{"formula": "melt-quenched amorphous InGaZnO4 (quench rate 3 K/ps)", "case": "In atom (neighbours O at 2.05, 2.10, 2.15, 2.17 and 2.37 Å; nearest metal Ga at 3.03 Å; 4.1 Å from the defect) at an O vacancy holding one H (charge 0; as H on metal; the missing O was bonded to 1 In, 1 Ga and 1 Zn; nearest metals Zn at 1.7 Å, In at 2.0 Å, Ga at 2.4 Å, Ga at 3.4 Å and Ga at 3.6 Å)", "xc": "r²SCAN", "remark": "a learned potential made the glass; this form is never the stable one in HSE06", "integrated s spin density within the atom's PAW sphere [electrons]": 0.002, "p-orbital spin population in the atom's PAW sphere [electrons]": -0.001, "d-projected spin population within the atomic PAW sphere [electrons]": 0.000}
{"formula": "hydroxylated (101) face of α-cristobalite (SiO2) bearing 4.9 Q³ silanols per nm²", "case": "etch step (*O)3SiH + H2O(g) → (*O)3Si(OH) + H2(g) (H2O replacing H), lateral cell size: 1.63 nm²", "xc": "r²SCAN+rVV10", "remark": "not checked against measurements", "ΔE_ads prior to reaction (< 0 when bound) [eV]": -0.73, "E_rxn (non-interacting products minus non-interacting reactants) [eV]": -1.18, "reaction energy from separated reactants to adsorbed products [eV]": -1.25, "desorption energy of the gas-phase product [eV]": 0.07}